Relaxed structures from a DFT study of interstitial H near the interface of amorphous HfO2 on monolayer WS2

They can include metastable forms and reference structures, such as a clean host or a free molecule. Learned potentials proposed many of the starting structures, and made any amorphous part.

A periodic cell (H9Hf46O96S32W16, net moment 1 μB), relaxed in r2SCAN+rVV10:
199
Lattice="12.6808 0 0 0 10.9819 0 0 0 19.6542" pbc="T T T"
S 1.397 1.442 1.52
S 4.544 1.447 1.526
S 7.711 1.442 1.493
S 10.911 1.447 1.516
S 2.971 4.183 1.547
S 6.127 4.181 1.508
S 9.323 4.167 1.5
S 12.501 4.172 1.51
S 1.403 6.926 1.506
S 4.537 6.945 1.538
S 7.714 6.925 1.485
S 10.909 6.912 1.469
S 2.988 9.69 1.514
S 6.131 9.69 1.527
S 9.321 9.7 1.49
S 12.511 9.684 1.472
W 9.31 6.014 3.038
W 7.726 8.757 3.048
W 10.921 8.753 3.02
W 2.969 0.528 3.095
W 6.138 0.532 3.083
W 9.305 0.534 3.055
W 12.491 0.512 3.068
W 1.388 3.263 3.102
W 4.561 3.27 3.097
W 7.725 3.272 3.057
W 10.907 3.276 3.08
W 2.974 6.017 3.098
W 6.141 6.018 3.068
W 12.492 6.012 3.059
W 1.397 8.758 3.059
W 4.559 8.768 3.093
S 1.364 1.421 4.646
S 7.727 1.449 4.633
S 10.881 1.427 4.63
S 6.159 4.195 4.636
S 9.309 4.198 4.624
S 12.481 4.201 4.646
S 1.383 6.935 4.641
S 7.738 6.935 4.613
S 10.887 6.931 4.588
S 12.488 9.649 4.601
S 6.162 9.675 4.647
S 9.33 9.65 4.567
S 4.558 1.439 4.662
S 2.981 4.187 4.671
S 4.572 6.933 4.652
S 2.965 9.671 4.651
H 8.99 10.106 6.689
H 11.248 7.399 7.02
O 2.455 1.991 7.236
H 9.007 3.402 7.17
O 11.886 10.633 7.297
O 12.057 2.56 7.351
H 6.282 5.42 7.42
O 12.13 7.476 7.406
O 9.127 10.786 7.358
Hf 10.719 1.179 7.557
O 1.573 4.735 7.63
O 6.678 6.299 7.551
O 3.616 6.617 7.595
O 5.311 3.861 7.766
O 4.287 9.756 7.846
O 8.932 2.807 7.936
O 1.892 9.733 7.997
Hf 3.582 4.729 8.245
Hf 3.073 0.48 8.34
O 5.138 1.072 8.273
Hf 1.038 2.824 8.364
O 11.023 4.944 8.392
Hf 12.641 9.257 8.446
O 7.532 8.967 8.474
Hf 0.102 5.796 8.6
Hf 6.558 2.58 8.664
Hf 3.251 8.173 8.68
Hf 5.95 10.193 8.87
O 1.295 7.473 9.104
O 7.47 0.672 9.255
O 1.022 1.087 9.328
Hf 7.172 7.034 9.266
O 9.089 6.407 9.418
O 10.673 8.833 9.416
Hf 9.069 10.051 9.408
O 10.445 0.711 9.453
O 2.993 3.182 9.559
O 7.435 4.398 9.563
Hf 9.573 4.377 9.631
O 5.266 8.049 9.607
O 0.66 4.236 9.993
O 3.631 5.586 10.114
O 3.144 0.141 10.341
O 0.437 9.66 10.395
O 5.915 2.538 10.53
O 12.149 6.521 10.456
O 11.114 3.187 10.598
O 3.044 8.252 10.837
O 8.405 8.529 10.837
O 5.774 10.559 10.806
Hf 10.174 7.338 10.937
O 8.538 2.656 11.008
O 6.498 6.224 11.106
Hf 1.139 0.489 11.226
Hf 0.872 7.877 11.224
Hf 10.288 1.562 11.328
O 8.845 10.92 11.317
Hf 7.079 1.071 11.435
Hf 2.815 4.018 11.387
O 10.212 5.325 11.403
Hf 4.595 6.89 11.363
Hf 6.801 4.169 11.557
Hf 12.154 4.676 11.673
Hf 4.012 10.135 11.87
O 1.469 5.525 11.98
O 1.758 2.296 12.097
O 11.613 8.245 12.117
O 12.009 0.755 12.22
O 4.811 4.37 12.219
O 5.253 8.569 12.491
O 2.059 10.235 12.536
Hf 8.203 9.291 12.754
O 6.802 2.456 13.041
O 8.158 4.682 13.047
O 9.219 7.389 12.98
O 4.503 0.58 13.081
O 1.453 7.899 13.11
O 3.726 6.58 13.224
O 7.118 10.897 13.198
O 9.76 1.707 13.301
O 12.285 3.573 13.39
O 9.89 9.848 13.539
O 2.739 4.048 13.654
O 12.163 6.144 13.699
Hf 1.746 6.077 14.035
Hf 10.986 8.015 14.03
Hf 11.132 0.396 14.172
Hf 1.32 2.593 14.16
O 6.007 5.967 14.207
Hf 8.499 3.026 14.294
Hf 4.597 4.503 14.431
Hf 8.045 6.287 14.412
Hf 5.037 7.783 14.367
O 7.183 8.324 14.412
Hf 1.58 9.464 14.435
Hf 5.864 0.9 14.457
O 12.22 9.651 14.536
O 1.727 0.553 14.705
O 3.544 9.098 14.878
O 4.767 2.54 15.116
Hf 11.538 4.757 15.2
O 10.006 6.208 15.17
O 0.915 4.55 15.348
O 12.428 1.754 15.363
O 10.163 3.266 15.464
O 7.813 4.537 15.534
O 3.39 5.781 15.527
O 1.343 7.52 15.469
O 7.5 1.795 15.552
H 11.844 7.431 15.743
O 5.723 10.301 15.685
O 10.144 0.548 15.856
O 9.703 8.788 15.95
O 2.261 2.614 16.125
O 5.264 7.806 16.386
O 7.836 6.924 16.496
O 5.29 4.515 16.62
Hf 7.139 8.91 16.592
Hf 1.288 0.733 16.749
O 12.026 6.36 16.676
O 1.642 9.683 16.696
Hf 3.929 9.524 16.877
Hf 11.218 2.074 17.074
Hf 4.236 2.487 17.097
Hf 10.133 7.16 17.108
O 11.819 4.032 17.19
O 3.359 0.543 17.303
Hf 1.224 3.995 17.322
Hf 0.89 7.75 17.339
O 8.046 10.554 17.3
O 12.058 0.143 17.443
Hf 7.196 5.081 17.354
Hf 10.219 10.209 17.419
Hf 7.736 1.588 17.526
Hf 3.817 5.976 17.48
O 3.074 7.928 17.836
O 5.795 1.61 17.933
O 1.676 5.922 17.921
O 11.583 8.501 17.892
O 0.582 2.215 18.052
O 3.26 3.991 18.084
O 9.739 1.303 18.241
O 7.829 3.462 18.191
O 9.188 5.677 18.224
O 5.68 9.407 18.164
O 8.922 8.481 18.316
O 5.684 6.119 18.547
H 9.596 4.894 18.611
H 5.903 10.247 18.59
H 5.842 6.977 18.961
H 8.758 8.247 19.234

A periodic cell (H9Hf46O96S32W16, charge +1), relaxed in r2SCAN+rVV10:
199
Lattice="12.6808 0 0 0 10.9819 0 0 0 19.6542" pbc="T T T"
S 1.362 1.43 1.524
S 4.512 1.435 1.53
S 7.679 1.43 1.499
S 10.877 1.436 1.525
S 2.937 4.169 1.547
S 6.097 4.169 1.514
S 9.29 4.156 1.51
S 12.466 4.161 1.513
S 1.367 6.918 1.505
S 4.506 6.935 1.54
S 7.683 6.918 1.49
S 10.873 6.902 1.476
S 2.954 9.681 1.516
S 6.099 9.679 1.533
S 9.284 9.689 1.503
S 12.475 9.676 1.479
W 9.276 6.004 3.046
W 10.887 8.742 3.027
W 2.935 0.517 3.098
W 6.105 0.52 3.089
W 9.271 0.524 3.064
W 12.458 0.502 3.076
W 1.355 3.253 3.104
W 4.527 3.259 3.099
W 7.692 3.261 3.064
W 10.875 3.266 3.087
W 2.94 6.005 3.095
W 6.109 6.007 3.072
W 12.458 6.002 3.061
W 1.364 8.749 3.061
W 7.69 8.746 3.058
W 4.525 8.758 3.096
S 7.692 1.438 4.641
S 10.848 1.418 4.638
S 6.123 4.184 4.641
S 9.275 4.187 4.631
S 12.45 4.193 4.649
S 1.352 6.924 4.64
S 7.703 6.923 4.621
S 10.855 6.919 4.594
S 9.296 9.639 4.576
S 12.457 9.638 4.606
S 1.333 1.412 4.651
S 4.524 1.429 4.665
S 2.948 4.178 4.671
S 4.536 6.921 4.652
S 2.931 9.659 4.653
S 6.125 9.665 4.654
H 8.979 10.115 6.691
H 11.273 7.44 6.962
O 2.462 2.037 7.237
H 8.989 3.409 7.156
O 12.03 2.584 7.343
O 11.872 10.664 7.283
H 6.262 5.432 7.412
O 12.138 7.518 7.385
O 9.116 10.79 7.365
O 6.668 6.306 7.55
Hf 10.695 1.2 7.551
O 1.571 4.765 7.622
O 3.613 6.629 7.635
O 5.301 3.879 7.784
O 4.282 9.791 7.84
O 8.921 2.824 7.931
O 1.885 9.777 7.991
Hf 3.075 0.524 8.336
O 5.141 1.095 8.274
Hf 1.014 2.854 8.342
Hf 3.572 4.736 8.269
O 11.011 4.99 8.371
Hf 12.632 9.295 8.425
O 7.533 8.972 8.487
Hf 0.098 5.832 8.581
Hf 6.559 2.598 8.658
Hf 3.236 8.217 8.661
Hf 5.952 10.209 8.86
O 1.284 7.514 9.103
O 7.47 0.68 9.264
O 1.007 1.12 9.316
Hf 7.171 7.036 9.258
O 9.086 6.427 9.417
O 10.676 8.84 9.418
Hf 9.07 10.057 9.411
O 10.436 0.721 9.453
O 2.974 3.194 9.585
O 7.444 4.411 9.563
Hf 9.579 4.396 9.607
O 5.268 8.077 9.599
O 0.604 4.261 9.933
O 3.662 5.569 10.161
O 3.132 0.183 10.345
O 0.418 9.701 10.385
O 5.922 2.548 10.529
O 12.171 6.545 10.47
O 11.104 3.189 10.579
O 3.039 8.293 10.811
O 5.754 10.573 10.798
Hf 10.18 7.349 10.927
O 8.412 8.532 10.857
O 8.532 2.663 11.027
O 6.487 6.227 11.107
Hf 1.136 0.525 11.205
Hf 0.867 7.939 11.21
Hf 10.28 1.571 11.327
Hf 4.605 6.954 11.323
O 8.845 10.924 11.328
Hf 7.076 1.071 11.428
Hf 2.903 4.002 11.429
O 10.226 5.336 11.386
Hf 6.823 4.169 11.557
Hf 12.169 4.673 11.622
Hf 4.003 10.168 11.865
O 1.484 5.45 11.999
O 1.761 2.311 12.111
O 11.602 8.272 12.129
O 12.012 0.771 12.223
O 4.853 4.285 12.277
O 5.228 8.596 12.516
O 2.034 10.235 12.52
Hf 8.208 9.296 12.764
O 9.241 7.39 13.003
O 4.472 0.598 13.099
O 6.813 2.437 13.052
O 8.173 4.682 13.054
O 1.484 7.886 13.097
O 3.744 6.555 13.173
O 7.093 10.88 13.189
O 9.767 1.695 13.312
O 12.269 3.59 13.379
O 9.898 9.838 13.551
O 2.766 4.04 13.694
O 12.175 6.186 13.721
Hf 1.794 6.07 14
Hf 10.997 7.978 14.031
Hf 11.144 0.374 14.153
Hf 1.321 2.601 14.154
O 6.018 5.969 14.216
Hf 8.489 3.008 14.29
Hf 4.628 4.487 14.445
Hf 8.051 6.282 14.42
Hf 5.015 7.758 14.366
O 7.184 8.323 14.436
Hf 1.582 9.476 14.412
Hf 5.86 0.892 14.456
O 12.229 9.603 14.545
O 1.711 0.555 14.704
O 3.513 9.055 14.897
O 4.779 2.53 15.142
Hf 11.527 4.701 15.134
O 10.011 6.169 15.18
O 0.918 4.573 15.331
O 12.429 1.782 15.365
O 10.145 3.235 15.476
O 7.808 4.534 15.533
O 3.424 5.848 15.501
O 1.268 7.534 15.482
O 7.499 1.776 15.554
H 0.007 6.866 15.736
O 5.678 10.287 15.681
O 10.181 0.531 15.849
O 9.984 8.702 15.921
O 2.259 2.624 16.128
O 12.05 6.497 16.438
O 5.239 7.788 16.405
O 7.879 6.943 16.517
O 5.293 4.527 16.617
Hf 7.073 8.887 16.606
Hf 1.291 0.761 16.75
O 1.67 9.701 16.705
Hf 3.924 9.553 16.878
Hf 11.21 2.094 17.065
Hf 4.245 2.496 17.112
O 11.8 4.098 17.147
Hf 10.176 7.109 17.143
O 8.085 10.502 17.184
O 3.354 0.566 17.312
Hf 1.221 4.02 17.305
O 12.086 0.13 17.439
Hf 7.218 5.067 17.359
Hf 0.967 7.839 17.438
Hf 10.272 10.194 17.399
Hf 7.743 1.544 17.52
Hf 3.838 6.001 17.472
O 5.803 1.59 17.932
O 1.665 5.958 17.879
O 3.092 7.961 17.886
O 0.539 2.252 18.027
O 11.688 8.41 17.975
O 7.86 3.427 18.144
O 3.252 4.025 18.061
O 9.748 1.251 18.223
O 5.666 9.44 18.167
O 9.182 5.661 18.257
O 9.033 8.504 18.296
O 5.697 6.082 18.545
H 5.871 10.287 18.591
H 9.554 4.887 18.698
H 5.862 6.845 19.112
H 8.927 8.325 19.237

A periodic cell (H9Hf46O96S32W16, charge -1), relaxed in r2SCAN+rVV10:
199
Lattice="12.6808 0 0 0 10.9819 0 0 0 19.6542" pbc="T T T"
S 1.422 1.34 1.522
S 4.566 1.344 1.531
S 7.732 1.343 1.492
S 10.937 1.343 1.513
S 6.144 4.085 1.509
S 9.344 4.072 1.488
S 12.527 4.075 1.506
S 1.428 6.827 1.51
S 4.558 6.844 1.547
S 7.732 6.82 1.495
S 10.933 6.817 1.466
S 3.012 9.588 1.522
S 6.155 9.584 1.532
S 9.347 9.599 1.486
S 12.536 9.582 1.477
S 2.994 4.082 1.551
W 9.336 5.913 3.036
W 10.943 8.654 3.022
W 2.991 0.426 3.102
W 6.161 0.43 3.085
W 9.329 0.433 3.054
W 12.515 0.413 3.071
W 1.41 3.163 3.103
W 4.583 3.169 3.102
W 7.748 3.176 3.052
W 10.929 3.179 3.07
W 2.995 5.916 3.105
W 6.161 5.916 3.076
W 12.514 5.914 3.059
W 1.42 8.658 3.066
W 4.583 8.667 3.102
W 7.752 8.659 3.051
S 10.904 1.336 4.624
S 7.751 1.353 4.628
S 6.184 4.091 4.64
S 9.334 4.097 4.618
S 12.5 4.102 4.641
S 1.402 6.834 4.647
S 7.765 6.834 4.615
S 10.909 6.83 4.589
S 9.354 9.554 4.573
S 12.509 9.552 4.606
S 1.386 1.322 4.652
S 4.583 1.337 4.666
S 3.002 4.085 4.675
S 4.594 6.831 4.66
S 2.988 9.569 4.658
S 6.189 9.575 4.652
H 9.011 10.106 6.684
H 11.216 7.423 7.041
O 2.483 2.022 7.234
H 9.003 3.406 7.16
O 12.067 2.569 7.339
O 11.903 10.647 7.277
O 9.143 10.795 7.344
H 6.283 5.431 7.435
O 12.115 7.495 7.384
Hf 10.733 1.184 7.554
O 1.592 4.75 7.617
O 6.685 6.31 7.552
O 3.64 6.623 7.611
O 5.322 3.873 7.784
O 4.306 9.784 7.821
O 8.927 2.814 7.928
O 1.905 9.76 7.964
Hf 3.091 0.502 8.331
O 5.159 1.089 8.275
Hf 3.593 4.734 8.272
O 11.004 4.965 8.345
Hf 1.047 2.84 8.36
Hf 12.655 9.268 8.43
O 7.546 8.979 8.46
Hf 0.094 5.8 8.572
Hf 3.258 8.206 8.649
Hf 6.578 2.591 8.679
Hf 5.965 10.203 8.869
O 1.302 7.487 9.053
O 7.492 0.678 9.254
O 1.036 1.102 9.318
Hf 7.18 7.046 9.27
O 10.46 0.719 9.446
O 9.096 6.427 9.398
O 10.686 8.852 9.392
Hf 9.077 10.064 9.405
O 2.985 3.201 9.58
O 7.443 4.418 9.571
Hf 9.58 4.391 9.614
O 5.287 8.09 9.587
O 0.613 4.244 9.936
O 3.676 5.576 10.144
O 3.169 0.166 10.324
O 12.163 6.529 10.419
O 0.471 9.673 10.367
O 5.934 2.541 10.541
O 11.106 3.193 10.564
O 3.049 8.277 10.78
O 8.413 8.544 10.821
O 5.804 10.57 10.805
Hf 10.19 7.349 10.91
O 8.543 2.664 10.998
O 6.487 6.236 11.11
Hf 1.146 0.508 11.223
Hf 0.895 7.88 11.188
Hf 10.303 1.574 11.327
Hf 4.597 6.959 11.343
O 8.876 10.928 11.323
Hf 2.881 4.02 11.432
O 10.228 5.337 11.375
Hf 7.103 1.08 11.452
Hf 6.819 4.175 11.576
Hf 12.167 4.665 11.652
Hf 4.036 10.197 11.881
O 1.477 5.514 11.953
O 1.814 2.294 12.093
O 11.659 8.263 12.052
O 12.015 0.777 12.203
O 4.838 4.284 12.264
O 5.213 8.607 12.494
O 2.089 10.267 12.52
Hf 8.222 9.29 12.76
O 9.268 7.399 12.932
O 8.185 4.698 13.046
O 4.564 0.637 13.067
O 6.858 2.464 13.057
O 1.499 7.912 13.068
O 3.746 6.561 13.175
O 7.149 10.907 13.208
O 9.771 1.732 13.301
O 12.343 3.566 13.325
O 9.888 9.821 13.608
O 2.726 4.077 13.678
O 12.173 6.165 13.718
Hf 1.74 6.093 14.014
Hf 11.059 8.001 13.967
Hf 11.115 0.416 14.193
Hf 1.309 2.608 14.15
O 6.013 5.96 14.19
Hf 8.536 3.066 14.317
O 7.163 8.306 14.325
O 12.272 9.731 14.347
Hf 4.595 4.525 14.447
Hf 8.046 6.326 14.398
Hf 5.051 7.779 14.374
Hf 1.596 9.49 14.418
Hf 5.913 0.935 14.476
O 1.763 0.581 14.694
O 3.568 9.121 14.87
O 4.778 2.555 15.121
O 10.012 6.366 15.142
O 12.427 1.738 15.352
O 0.884 4.606 15.371
Hf 11.523 4.918 15.365
O 1.233 7.531 15.418
O 10.214 3.36 15.456
O 7.837 4.571 15.539
O 3.394 5.877 15.492
O 7.528 1.837 15.59
O 5.801 10.359 15.721
H 11.449 8.207 15.794
O 10.119 0.584 15.886
O 2.247 2.654 16.112
O 9.274 9.039 16.154
O 7.779 6.954 16.438
O 5.269 7.854 16.387
O 5.271 4.564 16.59
O 1.566 9.693 16.644
Hf 1.272 0.739 16.738
Hf 7.177 8.989 16.685
O 11.906 6.353 16.888
Hf 3.914 9.535 16.881
Hf 11.239 2.098 17.077
Hf 4.203 2.524 17.088
Hf 10.08 7.338 17.066
O 3.335 0.56 17.291
Hf 1.232 4.02 17.337
O 11.841 4.01 17.257
Hf 7.181 5.15 17.345
Hf 0.675 7.736 17.261
O 12.021 0.188 17.476
Hf 3.783 6.06 17.456
Hf 10.1 10.338 17.537
Hf 7.693 1.692 17.584
O 7.958 10.669 17.633
O 3.053 7.975 17.82
O 1.651 5.979 17.871
O 5.745 1.693 17.964
O 11.389 8.633 18.018
O 0.634 2.216 18.067
O 3.253 4.051 18.075
O 9.223 5.699 18.089
O 5.609 9.455 18.206
O 9.726 1.453 18.256
O 7.744 3.553 18.279
H 9.708 4.934 18.417
O 8.676 8.393 18.402
O 5.661 6.185 18.536
H 5.848 10.3 18.612
H 5.81 7.075 18.884
H 8.477 7.988 19.252

A periodic cell (H9Hf46O96S32W16, charge +1), relaxed in r2SCAN+rVV10:
199
Lattice="12.6808 0 0 0 10.9819 0 0 0 19.6542" pbc="T T T"
S 1.412 1.437 1.519
S 4.559 1.442 1.53
S 7.723 1.436 1.494
S 10.924 1.442 1.516
S 6.142 4.175 1.515
S 9.337 4.159 1.505
S 12.515 4.165 1.51
S 1.418 6.918 1.506
S 4.551 6.942 1.547
S 7.727 6.919 1.488
S 10.922 6.903 1.469
S 3.003 9.684 1.515
S 6.145 9.685 1.531
S 9.334 9.691 1.488
S 12.526 9.677 1.47
S 2.987 4.178 1.552
W 9.324 6.008 3.04
W 10.935 8.746 3.017
W 7.739 8.751 3.05
W 2.982 0.522 3.096
W 6.152 0.526 3.087
W 9.317 0.526 3.053
W 12.504 0.505 3.066
W 1.402 3.258 3.103
W 4.574 3.264 3.102
W 7.739 3.265 3.062
W 10.922 3.269 3.081
W 2.987 6.011 3.102
W 6.156 6.012 3.075
W 12.506 6.005 3.058
W 1.412 8.752 3.058
W 4.573 8.765 3.098
S 1.376 1.414 4.644
S 7.743 1.441 4.635
S 10.893 1.418 4.628
S 6.173 4.188 4.642
S 9.324 4.191 4.627
S 12.495 4.196 4.647
S 1.395 6.93 4.642
S 7.753 6.93 4.617
S 10.901 6.926 4.587
S 9.347 9.644 4.565
S 12.502 9.642 4.598
S 4.57 1.432 4.665
S 2.994 4.181 4.675
S 4.585 6.928 4.656
S 2.977 9.665 4.652
S 6.177 9.67 4.651
H 8.973 10.07 6.696
H 11.272 7.401 6.979
O 2.443 1.984 7.235
H 8.967 3.393 7.161
O 11.873 10.625 7.291
O 12.03 2.552 7.355
H 6.271 5.409 7.4
O 12.135 7.477 7.405
O 9.111 10.748 7.367
Hf 10.697 1.163 7.526
O 6.671 6.285 7.545
O 1.556 4.723 7.626
O 3.608 6.598 7.591
O 5.305 3.846 7.767
O 4.287 9.743 7.849
O 8.898 2.808 7.936
O 1.891 9.729 8.002
Hf 3.57 4.708 8.231
Hf 3.077 0.475 8.329
O 5.144 1.058 8.264
Hf 1.019 2.812 8.354
O 11.018 4.952 8.394
Hf 12.641 9.257 8.438
O 7.534 8.933 8.513
Hf 0.1 5.797 8.593
Hf 6.557 2.57 8.654
Hf 3.25 8.156 8.672
Hf 5.955 10.177 8.862
O 1.29 7.467 9.107
O 7.471 0.653 9.264
O 0.995 1.077 9.324
Hf 7.154 6.991 9.27
O 10.43 0.704 9.433
O 9.087 6.418 9.437
O 10.679 8.823 9.441
Hf 9.068 10.03 9.419
O 2.983 3.16 9.552
O 7.419 4.419 9.565
Hf 9.561 4.388 9.623
O 5.252 8.02 9.611
O 0.667 4.234 9.996
O 3.613 5.567 10.107
O 3.128 0.141 10.332
O 0.417 9.649 10.4
O 5.915 2.526 10.524
O 12.144 6.526 10.465
O 11.115 3.191 10.57
O 3.033 8.239 10.836
O 5.766 10.55 10.797
O 8.427 8.525 10.89
O 8.531 2.652 10.987
Hf 10.185 7.338 10.951
O 6.482 6.215 11.127
Hf 1.129 0.477 11.209
Hf 0.87 7.876 11.218
Hf 10.281 1.569 11.275
O 8.854 10.917 11.331
Hf 7.075 1.056 11.429
Hf 2.793 4.002 11.369
O 10.208 5.319 11.409
Hf 4.574 6.864 11.361
Hf 6.781 4.159 11.551
Hf 12.149 4.668 11.659
Hf 4.012 10.117 11.839
O 1.459 5.512 11.99
O 1.733 2.278 12.091
O 11.984 0.734 12.216
O 4.793 4.364 12.217
O 11.615 8.23 12.201
O 5.231 8.551 12.488
O 2.053 10.212 12.52
Hf 8.252 9.299 12.786
O 6.788 2.439 13.04
O 8.131 4.677 13.049
O 9.249 7.374 13.03
O 4.49 0.539 13.084
O 1.443 7.883 13.105
O 3.712 6.569 13.242
O 7.123 10.879 13.203
O 9.72 1.725 13.269
O 12.265 3.559 13.377
O 2.725 4.017 13.649
O 9.965 9.815 13.555
O 12.145 6.119 13.695
Hf 1.748 6.053 14.039
Hf 11.03 0.479 14.123
Hf 1.297 2.573 14.14
Hf 10.98 7.855 14.093
O 5.98 5.946 14.228
Hf 8.448 3.028 14.302
Hf 4.577 4.464 14.432
Hf 8.011 6.269 14.42
Hf 5.045 7.768 14.354
O 7.183 8.306 14.426
Hf 1.667 9.428 14.409
Hf 5.846 0.855 14.462
O 1.699 0.516 14.692
O 12.215 9.6 14.772
O 3.555 9.087 14.88
O 4.745 2.499 15.117
Hf 11.524 4.734 15.197
O 9.961 6.141 15.159
O 12.391 1.731 15.319
O 0.898 4.518 15.347
O 1.347 7.515 15.432
O 10.137 3.223 15.462
O 7.775 4.519 15.539
O 3.36 5.718 15.539
O 7.471 1.775 15.555
H 12.155 9.797 15.739
O 5.692 10.258 15.69
O 10.094 0.512 15.833
O 9.911 8.686 15.915
O 2.238 2.57 16.123
O 11.96 6.508 16.443
O 5.22 7.771 16.393
O 7.824 6.903 16.507
O 5.266 4.465 16.634
Hf 7.052 8.857 16.633
Hf 1.302 0.697 16.73
O 1.636 9.64 16.679
Hf 3.884 9.469 16.909
Hf 11.189 2.04 17.029
Hf 4.225 2.457 17.099
O 11.786 4.035 17.174
Hf 10.152 7.081 17.15
O 8.037 10.498 17.212
O 12.046 0.01 17.276
O 3.34 0.507 17.312
Hf 1.188 3.938 17.316
Hf 0.817 7.672 17.307
Hf 7.178 5.046 17.369
Hf 10.173 10.16 17.428
Hf 7.719 1.538 17.521
Hf 3.776 5.924 17.49
O 3.039 7.86 17.837
O 5.785 1.563 17.927
O 1.59 5.866 17.894
O 0.486 2.139 18.003
O 11.582 8.427 17.968
O 3.212 3.946 18.086
O 9.752 1.206 18.226
O 7.844 3.41 18.155
O 5.629 9.396 18.188
O 9.146 5.638 18.262
O 8.916 8.475 18.289
O 5.648 6.053 18.542
H 5.829 10.246 18.607
H 9.517 4.855 18.688
H 5.795 6.827 19.099
H 8.776 8.288 19.223
